Simulation summary

formula	space group	case	functional	remark	result	lab value
BN	#216	interstitial hafnium (Hf_i), in the energetically most favorable arrangement on its migration route	DFT-PBEsol	not checked against measurements	lowest principal value of the elastic dipole (positive if it expands the crystal) (charge +2, Fermi level at the valence band top) 47.5 eV; middle principal value of the elastic dipole (positive if it expands the crystal) (charge +2, Fermi level at the valence band top) 59.1 eV; highest principal value of the elastic dipole (positive if it expands the crystal) (charge +2, Fermi level at the valence band top) 84.7 eV	-
am-In2O3	-	In atom (bonded to 6 O; 3.89 Å from the defect) at interstitial H (charge -1; as H on metal; nearest metals In at 2.1 Å, In at 2.2 Å, In at 2.4 Å, In at 2.5 Å and In at 3.2 Å)	LAK on r2SCAN geometries	such values missed their lab check, which had only other elements; a learned potential made the glass; usually not the lowest form at this charge; includes a lasting rearrangement of the glass	quadrupole coupling C_Q of ¹¹⁵In -108 MHz	-
wz-ZnO(10-10) (bare, then O exchanged for 2 Cl, 0.7/nm²)	-	recoil ejection of ZnCl from the surface, E_kick = 7.225 eV away from the surface along its normal, on ZnCl as a whole incl. bridging ligands, single run, 2 Zn-O, 1 Zn-Cl and 1 Cl-Zn anchoring bonds, Zn 1.71 Å below the topmost atom, 1.34 nm² cell, 0 K, fragment tracked as kicked atoms with attached ligands, dissociated ones removed	r2SCAN molecular dynamics	may be off, as the trajectory didn't conserve energy well	force pulling the departing fragment back (at 202.6 fs) 1.73 eV/Å; force pulling the departing fragment back (at 271.6 fs) 0.82 eV/Å	-
hydroxylated monoclinic HfO2(001), with 7.6 bridging OH per nm²	-	C atom (bonded to 2 C and N) of intact adsorbed aniline, coverage 0.95 per nm²	r2SCAN ΔSCF on r2SCAN+rVV10 geometries	not checked against measurements	core-level C 1s binding-energy shift (relative to C bonded to N and 2 C in gaseous aniline) -0.23 eV; initial-state part of the C 1s shift (relative to C bonded to N and 2 C in gaseous aniline) 0.87 eV; final-state (screening) part of the C 1s shift (relative to C bonded to N and 2 C in gaseous aniline) -1.10 eV	-
surface reaction H2O2* → OOH* + H* on the (111) face of iridium at an initial methylcyclopentadienyl (MeCp) coverage of 1.9 nm⁻²	-	supercell area of 1.61 nm²	harmonic transition-state theory on r2SCAN+rVV10//rev-vdW-DF2	the same calculation in rev-vdW-DF2 missed its lab check on clean surfaces' barriers; an adsorbed state may be short-lived	log10 of the backward rate constant in s⁻¹ (300 °C, per site at unit coverages) 6.6	-
SiO2(101) (α-cristobalite, 4.9 single silanols/nm²)	-	reaction O-SiH3* + OH → O-SiH2(OH)* + H (ligand's substitution by a radical; following O-H* + SiH3(NiPr2) → O-SiH3* + HNiPr2; the grafted Si is bonded to one O of the surface), cell area 1.63 nm²	r2SCAN+rVV10	not checked against measurements; no saddle was found	activation barrier (from the start of the path) 0.00 eV; overall barrier (largest rise from any state to a later one, desorption included) 0.10 eV	-
non-crystalline In-Zn oxide of metal composition In:Zn = 1:2	-	O atom (bonded to 2 In and 2 Zn; 3.39 Å from the defect) at an O vacancy holding one H (charge -1; as H on metal; the missing O was bonded to 4 Zn; nearest metals Zn at 1.7 Å, Zn at 1.7 Å, Zn at 1.9 Å, Zn at 2.3 Å and Zn at 3.2 Å)	DFT (r2SCAN)	such values missed their lab check; a learned potential made the glass; it may ionize in a larger cell; metals trap two of the electrons, and in HSE06 such forms are almost never as stable as charge +1; the sign means little, as η is near 1	quadrupole coupling C_Q of ¹⁷O 2.76 MHz; field-gradient asymmetry η 1	-
TiN(100) clean surface	-	reaction InMe2* → InMe* + Me* (further dissociation; following InMe3 → InMe2* + Me*; the grafted In is bonded to one N of the surface), 1.16 nm² supercell	r2SCAN+rVV10	its electronic state is in doubt; the reference surface relaxed to a lower form	Bader charge of the reacting Ti atom at the transition state 1.85 e; Bader charge of the reacting In atom at the transition state 0.56 e; Bader charge of the reacting C atom at the transition state -0.46 e	-
zincblende GaAs	-	scandium on the gallium site (Sc_Ga), charge 0, atom: Ga with 4 As at 2.44 to 2.46 Å, 4.0 Å from the defect	DFT (r2SCAN)	-	Bader charge of Ga (ground state) 0.67 e; change in the Bader charge of Ga (from the perfect crystal) 0.00 e	-
diamond-cubic Ge	#227	substitutional manganese atom (Mn_Ge), at the measured lattice, charge -1, spin 2, about Cs symmetry, nucleus: Ge with 4 Ge at 2.43 to 2.45 Å, 4.04 Å from the atom with the most spin	hybrid DFT (HSE06)	the isotropic part lacks core polarization	isotropic ⁷³Ge hyperfine coupling a -3.67 MHz; axial ⁷³Ge hyperfine coupling b (A∥ = a + 2b) -0.17 MHz	-
dissociation of adsorbed CNH2 into adsorbed CNH and H on the Si/Ti-terminated Ti5Si3(0001) surface	-	-	harmonic transition-state theory on optB88-vdW//rev-vdW-DF2	the same calculation in rev-vdW-DF2 missed its lab check on barriers; the program warned about an electronic state; an adsorbed atom has sunk below the surface; the barrier may be too low, as DFT didn't follow the whole path	log10 of the backward rate constant in s⁻¹ (300 °C, per site at unit coverages) -8.3	-
Sc at a Σ = 7 (321)[-111] symmetric tilt boundary in BCC Mo	-	solute coverage of one atom per 0.93 nm²	RPBE	the same calculation in r2SCAN missed its lab check	segregation energy from a substitutional site in bulk Mo (negative if bound) (most stable site) -0.73 eV	-
rutile SnO2	P42/mnm	Pd on Sn's site, charge +1, spin 1/2, about C2v symmetry, nucleus: Sn with 6 O at 2.02 to 2.27 Å, 2.27 Å from the atom with the most spin, mean of 2 alike	r2SCAN on HSE06 geometries	the isotropic part lacks core polarization	isotropic ¹¹⁹Sn hyperfine coupling a 70.0 MHz; axial ¹¹⁹Sn hyperfine coupling b (A∥ = a + 2b) 3.35 MHz	-
lone Zn ad-atom on Rh(100)	-	-	RPBE	the same calculation in r2SCAN+rVV10 missed its lab check on barriers	hopping diffusion barrier in the easiest direction 0.504 eV	-
non-crystalline In-Zn oxide of metal composition In:Zn = 1:5	-	Zn atom (bonded to 4 O; 3.85 Å from the defect) at an O vacancy (charge +2; the missing O was bonded to 4 Zn; nearest metals Zn at 1.7 Å, Zn at 2.4 Å, Zn at 2.7 Å, Zn at 2.9 Å and In at 3.1 Å)	LAK on r2SCAN geometries	such values missed their lab check; a learned potential made the glass; includes a lasting rearrangement of the glass	quadrupole coupling C_Q of ⁶⁷Zn 30.4 MHz	-
Pb adatom on free-standing 1H-phase MoS2 monolayer with three missing S columns about a single ring	-	saddle-point geometry for through-sheet diffusion	r2SCAN+rVV10	-	distance from the sheet's mid-plane 0.00 Å; Bader charge of Pb -0.59 e; Hirshfeld moment of Pb 0.04 μB; net spin moment 0.0 μB; shortest Pb-Mo distance 2.56 Å; deformation energy of the sheet 3.38 eV	-
adsorbate-free Cu(110) surface	-	ordered monolayer of the carboxylic acid C19H38O2 (R-COOH → RCOO* + ½ H2, R = octadecyl), molecular coverage 3.72 nm⁻², 1 per periodic cell	BEEF-vdW on rev-vdW-DF2 geometries	not checked against measurements	work function of the uncoated surface 4.66 eV	-
bare 4H-SiC(11-20)	-	In atom (in CH3In; bonded to C, and to C and Si of the surface) of reacted InMe3 (split into CH3In (on C and Si), CH3 (on Si) and CH3 (on C)), surface concentration Γ = 0.93 nm⁻²	PBEsol ΔSCF on r2SCAN+rVV10 geometries	not checked against measurements; other products may be lower	core-level In 3d5/2 binding-energy shift (relative to In bonded to 3 C in gaseous InMe3) -1.04 eV	-
InSb (F-43m) with C on 1.56% of the In sites (2.3×10²⁰ cm⁻³)	-	periodic array of neutral dopants, at the undoped r2SCAN+rVV10 lattice, no spin-orbit coupling	LAK on r2SCAN geometries	not checked against measurements; the conduction band edge is ill-defined	shift on doping of the lowest level into which the conduction band edge splits -0.524 eV; spectral weight of the lowest level into which the conduction band edge splits 38 %; shift on doping of the second-lowest level into which the conduction band edge splits 0.228 eV; spectral weight of the second-lowest level into which the conduction band edge splits 58 %	-
non-crystalline Ga-Zn oxide of metal composition Ga:Zn = 1:2	-	Zn atom (bonded to 4 O at 1.89 to 2.00 Å), pristine, quenched model 7	LAK on r2SCAN geometries	such values missed their lab check; a learned potential made the glass	quadrupole coupling C_Q of ⁶⁷Zn -9.5 MHz	-
non-crystalline Ga-Zn oxide of metal composition Ga:Zn = 5:1	-	Ga atom (bonded to 4 O; 3.87 Å from the defect) at an O vacancy (charge 0; the missing O was bonded to 3 Ga; nearest metals Ga at 1.5 Å, Ga at 1.6 Å, Ga at 2.8 Å, Ga at 3.1 Å and Ga at 3.7 Å)	LAK on r2SCAN geometries	such values missed their lab check; a learned potential made the glass	quadrupole coupling C_Q of ⁷¹Ga -34.3 MHz	-
O solute atom at the Σ9 (221) symmetric tilt grain boundary about the [1-10] axis in body-centred cubic W	-	solute coverage of one atom per 0.90 nm²	DFT-PBEsol	only its sign in r2SCAN was checked against measurements	Rice-Wang change in the work of separation per solute atom (negative if embrittling) (solute at its most stable site on either fracture surface) -1.60 eV	-
Si-Si bond cleavage in SiF3-Si(OH)3 (a cluster model of silicon) by F⁻ in aqueous solution	-	with 3 extra explicit water molecules and 1 M etchant, via an associative route other than the lowest route identified	r2SCAN-D4/SMD//B3LYP-D4	this method missed its lab check; rough, as a constrained structure stands in for a saddle	Gibbs energy barrier at 25 °C (largest rise from the reactants or any minimum reached first) 102.1 kJ/mol	-
zinc-blende CdTe	F-43m	Sn on Cd's site, in its lowest form at each charge	hybrid DFT (HSE06)	not checked against measurements	transition level above valence band (+1/0) 0.89 eV; pressure coefficient of the transition level's height above the valence band (+1/0) 24 meV/GPa; pressure coefficient of the transition level's depth below the conduction band (+1/0) 62 meV/GPa	CdTe (F-43m): defect level below the conduction band 0.85 eV (for Sn, deep donor, Cd site)
Si2N2O	Cmc21	F on O's site next to N on O's site, charge +1, spin 1/2, about Cs symmetry, nucleus: F with 2 Si at 1.78 to 1.79 Å, part of the defect, 3.04 Å from the atom with the most spin	PBEsol on HSE06 geometries	-	net spin on the atom (in its Voronoi cell) -0.001 electrons	-
an O vacancy near the interface of amorphous HfO2 on amorphous Al2O3	-	4.1 Å into the amorphous HfO2 from interface 1, at a site bonded to 3 Hf, Fermi level at the VBM of amorphous HfO2, against O2 molecules	hybrid DFT (HSE06)	one site in one model; not checked against measurements	formation energy (charge +1) 3.31 eV; formation energy (charge 0) 6.82 eV; formation energy (charge -1) 11.77 eV; formation energy (charge -2) 16.86 eV	-
AlN(10-10) with one OH on each top Al and one H on each top N, with adsorbed MoO2Cl2	-	intact molecule, surface coverage 1.08 nm^-2	HSE06-D3//r2SCAN+rVV10	not checked against measurements; the surface is metastable, as it has a lower form	adsorption energy (negative if bound) -1.73 eV	-
bare (010)-oriented β-Ga2O3 surface	-	reacted AlMe2(OiPr) (split into C4H10AlO (on Ga and O) and CH3 (on Ga)), surface concentration Γ = 0.73 nm⁻²	r2SCAN on r2SCAN+rVV10 geometries	the surface is metastable, as it has a lower form; other products may be lower	shift of the vacuum level by the adsorbate (relative to the adsorbate-free surface) -0.39 eV	-
polar orthorhombic ZrO2 (space group 29) with cation-site Gd at 12.5% and compensating O vacancies on 3.12% of the O sublattice	-	biaxially strained (+2%) (001) film, one Zr28Gd4O62 special quasi-random supercell, monodomain state, direction 1 the long axis and direction 3 the polar axis, with P measured from fluorite	r2SCAN+rVV10	not checked against measurements; a more distorted form of the stress-free polar phase is lower	elastic constant C11 263 GPa; elastic constant C22 328 GPa; elastic constant C33 332 GPa; elastic constant C23 112 GPa; elastic constant C13 88 GPa; elastic constant C12 87 GPa	-
zincblende Si0.5Ge0.5	-	defect pair of phosphorus on the silicon site and a silicon monovacancy (P_Si–V_Si), ordered compound, not a random alloy, M_tot(q = -1) = 2 μB, M_tot(q = -2) = 1 μB	hybrid DFT (HSE06)	the same atoms are lower as another defect; the spin is unsure	mass-weighted displacement ΔQ between the charge states (-1/-2) 3.31 amu^½ Å; largest displacement of an atom between the charge states (-1/-2) 0.19 Å	-
monoclinic ZrO2	-	defect pair of chlorine on the oxygen site and lanthanum on the zirconium site (Cl_O–La_Zr), charge +1, spin 1/2, on the O site with 3 Zr at a mean 2.09 Å, about C1 symmetry, nucleus: O with 3 Zr at 2.22 to 2.32 Å and 1 Cl at 2.35 Å, with the most spin	hybrid DFT (HSE06)	this charge is never the stable one	principal ¹⁷O hyperfine value (smallest in size) 66.5 MHz; principal ¹⁷O hyperfine value (middle in size) 67.2 MHz; principal ¹⁷O hyperfine value (largest in size) -287 MHz; core-polarization part of the isotropic ¹⁷O hyperfine coupling 102 MHz	-
non-crystalline In–Ga–Zn oxide with [In]:[Ga]:[Zn] = 2:3:1	-	O atom (bonded to 1 In and 2 Ga at 1.82 to 2.26 Å) (the higher in coupling of 2 such), pristine, quenched model 3	r2SCAN with semicore states	such values missed their lab check; a learned potential made the glass	quadrupole coupling C_Q of ¹⁷O 4.98 MHz	-